With DFT-HSE06, we obtain for an iron atom occupying a tin lattice site in tetragonal rutile SnO2 (charge -1, spin 5/2, about D2h symmetry, nucleus: Sn with 6 O at 2.05 to 2.07 Å, 4.76 Å from the atom with the most spin, mean of 4 alike) (remark: the isotropic part lacks core polarization) a principal ¹¹⁹Sn hyperfine value (smallest in size) of 0.15 MHz, a principal ¹¹⁹Sn hyperfine value (middle in size) of 0.90 MHz and a principal ¹¹⁹Sn hyperfine value (largest in size) of 0.91 MHz. Calculations on a pair made of tin on a lattice site and an interstitial hydrogen atom in diamond cubic Si (space group Fd-3m) (charge 0, spin 1/2, about C3v symmetry, nucleus: Sn with 4 Si at 2.55 to 2.83 Å, part of the defect and with the most spin) with DFT-HSE06 (remark: this charge is never the stable one; sensitive to the k-mesh; the isotropic part lacks core polarization) yield a principal ¹¹⁹Sn hyperfine value (smallest in size) of -1297 MHz, a principal ¹¹⁹Sn hyperfine value (middle in size) of -1297 MHz and a principal ¹¹⁹Sn hyperfine value (largest in size) of -2164 MHz. With DFT-HSE06, we obtain for a tin atom occupying a silicon lattice site in Si2N2O (space group Cmc21) (charge -1, spin 1/2, about C1 symmetry, nucleus: Sn with 1 O at 2.02 Å and 3 N at 2.05 to 2.11 Å, part of the defect and with the most spin) (remark: this charge is never the stable one; the isotropic part lacks core polarization) a principal ¹¹⁹Sn hyperfine value (smallest in size) of -12831 MHz, a principal ¹¹⁹Sn hyperfine value (middle in size) of -12894 MHz and a principal ¹¹⁹Sn hyperfine value (largest in size) of -13422 MHz.